A Cr-for-Mo substitution in sodium molybdate (Fddd, orthorhombic) (substituted fraction x = 1/4) was studied in r2SCAN (remark: doubtful), where its substitution energy equals 1.01 eV.
Within MEAM (force field), the (100) Ni2Fe3 surface (Pmna, orthorhombic) (8.0 Å thick layer) is found to have a specific surface energy of 2.07 J m⁻².
Within HSE06, the (0001) CoSr3C3N3 surface (P6_3/m, hexagonal) (5.3 Å thick layer) is found to have a computed energy band gap of 0.71 eV.
Within vdW-DF3-opt1, BiGaSr (Pnma, orthorhombic) (remark: doubtful: it includes the strain energy of another functional's geometry) is found to have a ΔEf of -0.60 eV/atom.